Computed values

Compound; Symmetry; Case; Functional; Remark; Result
Ca2AlGeAs; P21/m; (010) surface, 12.7 Å film; SevenNet-0 (machine-learned potential); -; surface energy 0.71 J/m²
Sn3Bi6SbAs2; #12; -; MACE-MPA-0 (machine-learned potential); -; "shear modulus (Hill average) 16.98 GPa; Young's modulus (Hill average) 45.38 GPa; highest zone-centre vibration of the computed cell 114.3 cm⁻¹; Poisson's ratio (Hill average) 0.336; longitudinal speed of sound in a polycrystal 2.833 km/s; transverse speed of sound in a polycrystal 1.408 km/s"
trirutile WV2O6; -; -; PBEsol+DMFT; -; "largest lasting moment of a d shell in the paramagnet 1.910 μB; largest instantaneous moment of a d shell 2.154 μB"
Sc4RuPd3; #123; (110) surface, film 4.5 angstroms in thickness; HISS; doubtful; density of states within about 0.2 eV of the Fermi level 0.613 states/eV per atom
LaTlSSe; #160; (11-20) surface, film 8.6 angstroms in thickness; r2SCAN; -; electron affinity 2.33 eV
Li2HfBr6; #162; atomically thin sheet, number of layers: 2; r2SCAN+rVV10; -; electron affinity 3.84 eV
ordered PbSn2S0.5Se2.5; #1; Bi replacing Se (site 3 of 5), substitution level 1/10; r2SCAN; -; substitution energy 1.78 eV
Nb2AuC; #166; Cu replacing Au, substitution level 1/7; PBEsol; -; substitution energy 0.85 eV
ZrRu2Si2; #139; -; PBEsol; -; "density of states within about 0.4 eV of the Fermi level 0.461 states/eV per atom; shear modulus (Hill average) 84.22 GPa; Young's modulus (Hill average) 222.0 GPa; elastic constant C11 306.4 GPa; elastic constant C12 150.6 GPa; elastic constant C13 150.6 GPa"
Fe2PtAu; -; (110)-oriented slab, film thickness ~8 Å; v2-sregTM; -; work function 4.95 eV
Mg3Zn2Sn; #123; -; PET-MAD-S 1.6 (machine-learned potential); -; volume 19.4 Å³ per atom
Cs2TiSb2; #72; neutral Sb monovacancy, 30 atoms/cell; PBEsol; -; "net spin moment of the cell 3 μB; largest spin moment on one atom 1.016 μB"
1T-CrTe2; -; -; r2SCAN+rVV10; -; "density of states within about 0.2 eV of the Fermi level 0.423 states/eV per atom; mean Fermi velocity 6.376 10⁵ m/s; spin polarisation near the Fermi level 31.82 %; largest spin moment on one atom 3.063 μB"
Mn3Cr2Fe3Co3Si5; R3m; -; MACE-MPA-0 (machine-learned potential); -; "shear modulus (Hill average) 103.8 GPa; Young's modulus (Hill average) 260.6 GPa; elastic constant C11 340.9 GPa; elastic constant C12 102.2 GPa; elastic constant C13 80.91 GPa; elastic constant C33 387.2 GPa"
Ir3Co; -; (100)-oriented slab, film thickness ~8 Å; HSE06; -; net magnetic moment 0.83 μB per atom
Ti8PdSi2Sb4; C2; neutral Si vacancy, 30-atom cell; PBEsol; doubtful: it relaxed to a cell whose proportions differ from the given one's by over 8%; density of states within about 0.4 eV of the Fermi level 1.015 states/eV per atom